Simulation summary

Calculations on C3H10Cl2N2O4 (P-1) with r2SCAN+rVV10 yield a bulk elastic modulus of 17 GPa. With DFT-r2SCAN, we obtain for NdPmO2S (P3m1) a valence-band separation E$_{v1}$ − E$_{v2}$ of 0.00 eV. With DFT-r2SCAN, we obtain for Sr$_{2}$Cr$_{3}$As$_{2}$O$_{2}$ (I4/mmm, #139) an average partial charge on strontium by Bader partitioning of 1.49 e, an average partial charge on chromium by Bader partitioning of 0.94 e, an average partial charge on arsenic by Bader partitioning of -1.48 e and an average partial charge on oxygen by Bader partitioning of -1.42 e. With r2SCAN+rVV10, we obtain for NiS$_{6}$Br$_{2}$ (P$\bar{1}$, #2) an E$_{f}$ of -0.13 eV atom⁻¹. Calculations on RhCu$_{2}$ (P$\bar{3}$m1, #164) with DFT-r2SCAN yield a volume per atom of 12.4 Å³/atom. With DFT-r2SCAN, we obtain for Ba$_{3}$In$_{2}$MoO$_{9}$ (P$\bar{3}$m1, #164) a zz component of the In electric-field-gradient tensor in its principal axis system of 1.87 ×10²¹ V/m², an asymmetry parameter of the electric field gradient at In of 0.00, an In quadrupolar coupling magnitude of 34.8 MHz, a highest In NQR frequency of 5.80 MHz, a zz component of the Mo electric-field-gradient tensor in its principal axis system of 2.06 ×10²¹ V/m² and an asymmetry parameter of the electric field gradient at Mo of 0.00. Calculations on Ba$_{7}$Ga(BO$_{3}$)$_{6}$ (R$\bar{3}$, #148) with DFT-r2SCAN yield a zz component of the Ga electric-field-gradient tensor in its principal axis system of 0.53 ×10²¹ V/m², an asymmetry parameter of the electric field gradient at Ga of 0.00, a Ga quadrupolar coupling magnitude of 2.21 MHz, a highest Ga NQR frequency of 1.10 MHz, a zz component of the B electric-field-gradient tensor in its principal axis system of 2.59 ×10²¹ V/m² and an asymmetry parameter of the electric field gradient at B of 0.18. With DFT-r2SCAN, we obtain for MnAu$_{8}$ (I4/mmm, #139) a D(E$_{F}$) of 0.33 per eV per atom. Calculations on ScZrC (P21/c) with DFT-r2SCAN yield a volume per atom of 17.4 Å³/atom. Calculations on Sr$_{3}$Cu$_{3}$Ga (C2/m, #12) with DFT-r2SCAN yield a bulk resistivity times mean free path along the axis where the product is largest of 50.8 ×10⁻¹⁶ Ω m². Calculations on BaNdInO$_{4}$ (P2$_{1}$/c, #14) with DFT-r2SCAN yield a m*$_{DOS}$ (electrons) of 0.37 mₑ, a conduction band effective density of states N$_{c}$ at 300 K of 5.6e+18 per cm³, an energy separation to the next conduction band of 0.90 eV, a hole effective mass of 1.9 mₑ, a DOS effective mass m*$_{DOS}$ (holes) of 3.1 mₑ and an effective DOS N$_{v}$ (T = 300 K) of 1.3e+20 per cm³. With DFT-r2SCAN, we obtain for Sr$_{2}$MgAu$_{4}$Al$_{3}$ (P$\bar{4}$m2, #115) a bulk resistivity times mean free path along the axis where the product is largest of 22.9 ×10⁻¹⁶ Ω m².